Simulation summary

Calculations on Sc$_{2}$Ga$_{4}$AlInO$_{12}$ [C2, No. 5] with PBEsol yield a mixing energy relative to ScGa$_{2}$AlO$_{6}$ and ScGa$_{2}$InO$_{6}$ in the C2/c structure of 14.49 meV per atom.